According to LAK, CdMg3ZnS2Te3 (space group Cm) (-2.4% biaxial strain in the (001) plane, other dimensions held) has a calculated VBM–CBM gap of 2.14 eV.
According to HSE06 hybrid DFT, FrAtBrCl (space group R3m) has a calculated VBM–CBM gap of 2.88 eV.